DFT results

Formula & Case & Theory & Remark & Initial-state In 1s binding-energy shift (relative to its element's mean in the defect-free film) [eV] & Initial-state In 1s binding-energy shift (relative to the same atom without the defect) [eV] \\
\hline
low-density a-InGaZnO₄ (ρ = 5.53 g/cm³) & In atom (bonded to 5 O; 3.62 Å from the defect) at interstitial H (charge +1; as a hydroxyl; nearest metals In at 2.7 Å, In at 2.7 Å, Ga at 2.9 Å, In at 3.6 Å and Ga at 4.0 Å) & r²SCAN & not checked against measurements; a learned potential made the glass; without the cell's charged background, about 0.2 eV higher per unit of positive charge; with the core hole its sign may differ & -0.29 & -0.03 \\